Calculated properties

When the reaction O-H* + O-ZnEt* → (O)2Zn* + C2H6 (later ligand exchange; following O-H* + ZnEt2 → O-ZnEt* + C2H6; the grafted Zn is bonded to two O of the surface) on amorphous InGaZnO4 with 6.9 OH per nm² (1.16 nm² cell) is calculated with RPBE//r²SCAN+rVV10 (remark: not checked against measurements; one patch of a glass that a learned potential made), the reaction energy (to the separated products, at the best site found) is 0.59 eV.
We ran r²SCAN ΔSCF on r²SCAN+rVV10 geometries on a surface O atom (bonded to H and Si; accepting an H bond from O, donating an H bond to O; 3.8 Å below the surface's top heavy atom) of amorphous SiO2 with 2.1 OSiMe3 and 2.1 OH per nm² (remark: its lab check passed, but had no case like this; one small patch, and a learned potential made the glass; the surface is metastable, as it has a lower form) and found that its core-level O 1s binding energy (from the vacuum level, calibrated to one measured line) is 538.13 eV, its core-level O 1s binding-energy shift (relative to the substrate's own line) is 0.54 eV, its initial-state part of the O 1s shift (relative to the substrate's own line) is 0.12 eV and its final-state (screening) part of the O 1s shift (relative to the substrate's own line) is 0.42 eV.
When Si substituting for Ga at the 180° domain wall on (21-30) in wurtzite GaN (IDB* with kinks 2.5 u.c. apart, migration step = shift of the existing kinks, q = +1, A_wall = 87 Å² per defect) is calculated with r²SCAN on r²SCAN+rVV10 geometries (remark: not checked against measurements; uncorrected for its images' field, which can attract the wall), the binding energy to the wall (positive if they attract) is 0.188 eV and the size of its energy difference between the two domains is 0.000 eV.
When Os_{Al} in sapphire (Al2O3) (net spin moment: 1 μB for charge -4, 2 μB for charge -5, metastable defect configuration for charge -4) is calculated with DD-r²SCAN (remark: one charge is never the lowest (negative U); the same atoms are lower as another defect; an unsure charge correction), the mass-weighted displacement ΔQ between the charge states (-4/-5) is 4.30 amu^½ Å and the largest displacement of an atom between the charge states (-4/-5) is 0.27 Å.